Simulation summary

Crystal  Symmetry  Case  Theory  Remark  Result
perovskite SrTiO3 with 1 Hf for Ti in 4 formula units  -  (001) film clamped to the lattice of SrVO3, space group P4, pseudocubic axes a ≤ b, single domain at 0 K and fixed strain  r2SCAN+rVV10 with PBEsol's Born charges and ε∞  this method missed its lab check; for one orientation of the dopants; the cell is polar, so this may be a frozen ferroelectric's response; r2SCAN+rVV10 missed a lab check of how strain shifts anatase's soft mode; omits the quantum motion that keeps real SrTiO3 non-polar  out-of-plane polarization change ΔP⊥ under a field of 1 MV/cm applied in the softer sense 3.56 μC/cm2; energy-storage density W at 1 MV/cm normal to the film in the softer sense 1.74 J/cm³
lutetium-doped zinc blende GaN, 8.33 at.% on the cation sublattice  -  fully relaxed, single Ga44Lu4N48 SQS  r2SCAN+rVV10  -  average Bader charge per Ga atom 1.64 e; average Bader charge per Lu atom 1.94 e; average Bader charge per N atom -1.67 e
magnesium atom replacing tin in a free-standing 1T-SnSe2 monolayer  -  -  rev-vdW-DF2  one charge is never the lowest in HSE06 (negative U); such values missed their lab check  trap level Et − Ev (2+/1+) -0.24 eV; trap depth Ec − Et (2+/1+) 0.95 eV; vacuum-aligned ε(+2/+1) -6.41 eV; trap level Et − Ev (1+/0) -0.15 eV; trap depth Ec − Et (1+/0) 0.86 eV; vacuum-aligned ε(+1/0) -6.32 eV
phosphosilicate glass with one P to eight Si (modelled as Si32P4O74)  -  one HF molecule, at one cell's bottleneck, in a ring of 8 Si, 1 P and 9 O atoms, centred 2.24 Å from the nearest atom of the undisturbed glass, closest contact H to O 1.51 Å  r2SCAN on r2SCAN+rVV10 geometries  not checked against measurements; the glass is a bond-switching model  bottleneck energy of the easiest permeation path through the glass, relative to the permeant in vacuum 0.16 eV; diffusion energy barrier ΔE_diff (top of the easiest pathway through the glass, with the lowest-energy site as zero) 0.81 eV
molybdenum (Mo)  Im-3m  fluorine hopping between interstitial positions, HF/H2 atmosphere at 1 bar per gas, treated as a dilute solid solution with no compound precipitation  r2SCAN + harmonic transition-state theory  not checked against measurements  log10 permeability in atoms/(m·s) at 100 °C -41.9; log10 permeability in atoms/(m·s) at 400 °C -15.4; log10 permeability in atoms/(m·s) at 800 °C -3.1
near-interface Si dangling bond with one Si–Si and two Si–O back bonds in a stack of SiO2 on Si0.75Ge0.25(110) coherently strained to Si  -  1.4 Å into the amorphous SiO2 from interface 1, total charge 0, reaction: Si-H + HF → Si-F + H2  HSE06 + transition-state theory with a kT/h prefactor  one path at one site in one model; not checked against measurements  log10(kf/s⁻¹) with zero-point energy correction at 125 °C -5.0; log10(kf/s⁻¹) with zero-point energy correction at 400 °C 2.6
a-InGaZnO4 (cooling rate 270 K/ps)  -  O atom (neighbours Ga at 1.83 Å (which has 4 O), Ga at 1.86 Å (3 O), Zn at 1.97 Å (4 O); 3.02 Å from the defect) at an O vacancy (charge 0; the missing O was bonded to 1 In, 1 Ga and 1 Zn; nearest metals Zn at 1.3 Å, Ga at 2.0 Å, In at 2.4 Å, Ga at 3.2 Å and Ga at 3.5 Å)  r2SCAN  such values missed their lab check; a learned potential made the glass  ¹⁷O quadrupole coupling constant (C_Q) 3.59 MHz; EFG tensor asymmetry 0.45
gas-phase reaction Ga(dmap)3 + H2O → Ga(OH)(dmap)2 + Hdmap  -  dmap: 1-dimethylamino-2-propoxo  ωB97M(2)//PBE0-D3(BJ)  not checked against measurements; the barrier from the reactants' complex may be much higher  enthalpy of activation at 298 K (one step, relative to separated reactants) 13.7 kJ mol⁻¹
otherwise clean Si(001)-2×1, with its top layer of Ge  -  reaction AsH* → As* + H* (decomposition of an adsorbed fragment; the group's H moves to a surface Ge atom that is two bonds from its site) bridging the two atoms of one dimer (Ge and Ge), 2.36 nm² cell  r2SCAN+rVV10  its k-points omit Γ, so the gap may be too wide  E_HOMO (slab, vs. vacuum, before reaction) -5.09 eV; energy of the slab's lowest unoccupied state relative to the vacuum level before reaction -4.44 eV
Sn-doped m-Hf0.5Zr0.5O2 (P21/c), 6.25 cat% Sn  -  polar-phase (001) in-plane lattice, ε∥ = 0%, this phase in its lowest-energy epitaxial orientation, single quasirandom Hf15Zr15Sn2O64 supercell  r2SCAN+rVV10  not checked against measurements  calculated bandgap (counting any defect levels) 4.21 eV
bcc Mo(110) / about 10 Å of melt-quenched Ta / bcc Mo(110) junction  -  mean across 2 small structures, listed from the bottom, parallel close-packed rows  r2SCAN + Landauer transport  this method missed its lab check on sharp joins of pure metals; a learned potential made the glass; the film has at least partly crystallized  area-specific resistance 1.34 fΩ m²
P42/nmc-phase Hf0.5Zr0.5O2 whose cation sites are 6.25% Y and whose O sites are 1.56% vacant, the vacancies compensating the dopant  -  polar-phase (111) in-plane lattice, ε∥ = 0%, this phase in its lowest-energy epitaxial orientation, single quasirandom Hf15Zr15Y2O63 supercell  LDA  not checked against measurements  direction-averaged optical permittivity 5.33
Σ25 (534)[11-2] symmetric tilt grain boundary in CsCl-type RuAl  -  -  r2SCAN  -  shortest Al-Al contact 2.49 Å; smallest distance between an aluminum atom and any ruthenium atom 2.37 Å; shortest Ru-Ru contact 2.42 Å
W in place of Hf at the 180° domain wall on (010) in polar orthorhombic (Pca21) Hf0.5Zr0.5O2  -  with the tetragonal pattern kept and the polar layers in register, cations ordered in planes that alternate along c, charge +2, defect at (0, 0, 0) of the non-polar parent's cell, one defect per 53 Å² of wall  r2SCAN on r2SCAN+rVV10 geometries  not checked against measurements; the wall slides freely from some places; uncorrected for its images' field, which can attract the wall  energy of attraction between the defect and the domain wall (negative if they repel) 0.642 eV
diffusion of host Ru atoms along the [1-100](11-22) STGB of HCP ruthenium  -  -  RPBE  the same calculation in r2SCAN missed its lab check  Ru vacancy formation energy 2.18 eV; self-interstitial formation energy in Ru 4.15 eV
amorphous phase of In-Ga-Zn-O with 1:3:2 cation stoichiometry  -  Ga atom (bonded to 4 O at 1.82 to 1.85 Å), undefected host, quenched structure no. 5  r2SCAN with semicore states  such values missed their lab check; a learned potential made the glass  ⁷¹Ga quadrupolar coupling constant C_Q -7.2 MHz
the gas-phase protolysis Mo(CH2CHCH2)Cp(CO)2 + N2H4 → Mo(CH2CHCH2)(NH2NH)(CO)2 + CpH  -  -  PBE0-D3(BJ)//ωB97X-D3(BJ)  the same calculation in ωB97M-V missed its lab check on transition metals' reaction enthalpies  molar reaction enthalpy ΔrH at T = 298 K 134.4 kJ mol⁻¹
oxidative addition RuCl2(CO)2(g) + HCl(g) → RuHCl3(CO)2(g)  -  -  transition-state theory with Eckart tunneling on CCSD(T)//ωB97X-D3(BJ)  the same calculation in ωB97M-V missed its lab check on rates; may be far slower at low pressure; its basis overbinds saddles with such heavy atoms, so the barrier is probably too low  log10 k at 100 °C (high-pressure limit, k in cm³ molecule⁻¹ s⁻¹) -21.7; log10 k at 200 °C (high-pressure limit, k in cm³ molecule⁻¹ s⁻¹) -19.9; log10 k at 300 °C (high-pressure limit, k in cm³ molecule⁻¹ s⁻¹) -18.6; log10 k at 400 °C (high-pressure limit, k in cm³ molecule⁻¹ s⁻¹) -17.7
Ca:Hf0.5Zr0.5O2 in the antipolar Pbca phase, 6.25 cation% Ca, with compensating V_O on 3.12% of O sites  -  fully relaxed, single Hf15Zr15Ca2O62 SQS  r2SCAN+rVV10  not checked against measurements  energy difference from the polar Pca2_1 phase, E − E(Pca2_1) -17.9 meV per formula unit
amorphous In-Ga-Zn oxide (In:Ga:Zn = 5:1:6)  -  O atom (neighbours Zn at 1.93 Å (which has 3 O), Zn at 2.00 Å (4 O), Zn at 2.01 Å (4 O), Zn at 2.01 Å (4 O); 2.21 Å from the defect) at an O vacancy (charge +1; the missing O was bonded to 1 In and 3 Zn; nearest metals In at 1.6 Å, Zn at 2.0 Å, Zn at 2.2 Å, Zn at 2.6 Å and Zn at 3.0 Å)  HSE06 on r2SCAN geometries  a learned potential made the glass; this form is never the stable one in HSE06  s-orbital spin population in the atom's PAW sphere 0.007 electrons; p component of the local spin magnetization in the PAW sphere 0.052 electrons
gas-phase ZnCl2⁺ production via e⁻ + ZnCl2(OH2) → ZnCl2⁺ + H2O + 2e⁻  -  -  ωB97M-V//ωB97X-D3(BJ)  not checked against measurements  0 K thermochemical limit for the reaction 12.28 eV
diamond cubic Si  Fd-3m  In on Si's site next to Sn on Si's site, charge 0, spin 1/2, about C3v symmetry, nucleus: Si with 3 Si at 2.34 to 2.35 Å and 1 Sn at 2.52 Å, 2.52 Å from the atom with the most spin, mean of 3 alike  DD-PBE0 on HSE06 geometries  -  spin density integrated over the atom's Voronoi cell 0.027 electrons
the gas-phase reaction AlH2F → AlH2 + F  -  -  PBE0-D3(BJ)  not checked against measurements  enthalpy change for the reaction at 298 K 634.7 kJ mol⁻¹; reaction entropy at 298 K and 1 bar 131 J/(mol K)
amorphous phase of In-Ga-Zn-O with 4:1:1 cation stoichiometry  -  O atom (bonded to 3 In and 1 Zn; 2.89 Å from the defect) at an O vacancy (charge 0; the missing O was bonded to 4 In; nearest metals In at 1.6 Å, In at 2.0 Å, In at 2.2 Å, In at 2.6 Å and Ga at 3.7 Å)  LAK on r2SCAN geometries  such values missed their lab check; a learned potential made the glass; it may ionize in a larger cell  ¹⁷O quadrupole coupling constant (C_Q) 1.25 MHz
CaPtSb  Pnma  r2SCAN structure, axes b < a < c  r2SCAN + Boltzmann transport with a constant relaxation time  this method missed its lab check on Hall coefficients for a constant mean free path; a component's sign depends on the scattering that is assumed; so anisotropic that a polycrystal's value can lie far from the mean  ordinary low-field Hall coefficient RH for B ∥ a at 295 K (negative for electrons) 7.99 ×10⁻¹⁰ m³/C; low-field Hall coefficient R0 for H ∥ b at T = 295 K 0.295 ×10⁻¹⁰ m³/C; low-field ordinary Hall coeff. (295 K, B ∥ c, n-type negative) 3.85 ×10⁻¹⁰ m³/C; ordinary RH at 295 K (low-field limit, directional average, negative if electron-like) 4.04 ×10⁻¹⁰ m³/C
the gas-phase reaction BCl2(NSi2H6) → BCl2 + NSi2H6  -  NSi2H6: disilylamido  ωB97M-V//PBE0-D3(BJ)  not checked against measurements  bond dissociation enthalpy, ΔH_298 575.9 kJ mol⁻¹; Gibbs free energy change of the reaction at 298 K and 1 bar 514 kJ mol⁻¹; Gibbs free energy change of the reaction at 500 K and 1 bar 473 kJ mol⁻¹; Gibbs free energy change of the reaction at 700 K and 1 bar 433 kJ mol⁻¹
aqueous conversion of [Ti(C2O4)2(OH)2]²⁻ (distorted octahedral, singlet, ligand bound by 4 carboxyl O) to [TiO(C2O4)2]²⁻ (square pyramidal, singlet, ligand bound by 4 carboxyl O)  -  balanced by liquid water; ligand, in any protonation state: oxalate  ωB97M-V/SMD//B3LYP-D4 with no outer waters  not checked against measurements  standard free energy change ΔG° at 25 °C 13.2 kJ mol⁻¹
(3-dimethylaminopropyl)dimethylindium adsorbed on hydroxylated wurtzite ZnO(0001), with 5.6 bridging OH per nm²  -  molecular adsorbate, areal density 0.92 nm⁻²  HSE06-D3//r2SCAN+rVV10  not checked against measurements; partly dissociated, with a bond stretched by over 18%; the slab has an unscreened polarization field; a bond of the surface opens  E_ads (negative for stable adsorption) -2.00 eV
amorphous phase of In-Ga-Zn-O with 2:3:1 cation stoichiometry  -  O atom (bonded to 2 Ga and 1 Zn; 3.96 Å from the defect) at an O vacancy (charge 0; the missing O was bonded to 2 In and 1 Ga; nearest metals In at 2.2 Å, In at 2.3 Å, Ga at 2.9 Å, In at 3.0 Å and Zn at 3.4 Å)  r2SCAN  such values missed their lab check; a learned potential made the glass; it may ionize in a larger cell  ¹⁷O quadrupole coupling constant (C_Q) 6.21 MHz; EFG tensor asymmetry 0.29
isolated Y⁰–Ta⁰ atom pair  -  lowest electronic state found, head-on collision, vs. center-of-mass energy  scalar-relativistic MP2  not checked against measurements; lacks spin-orbit coupling, which matters here  r_min at 100 eV 1.168 Å
amorphous In-Ga-Zn oxide (In:Ga:Zn = 5:1:3)  -  O atom (bonded to 4 In; 2.50 Å from the defect) at interstitial H (charge -1; as H on metal; nearest metals In at 2.0 Å, In at 2.1 Å, In at 2.3 Å, Zn at 2.8 Å and Ga at 3.4 Å)  r2SCAN  not checked against measurements; a learned potential made the glass; usually not the lowest form at this charge; without the cell's charged background, about 0.2 eV higher per unit of positive charge; with the core hole its sign may differ  initial-state O 1s binding energy relative to the average for oxygen in the defect-free film 0.04 eV; O 1s BE shift (initial state only, same atom, defective minus pristine) 0.14 eV
CH2CCH2 on Pt(111)  -  -  rev-vdW-DF2  this method missed its lab check  adsorption energy (negative values indicate binding) -2.42 eV; ΔE_form (ref. CH4(g) and H2(g)) 2.29 eV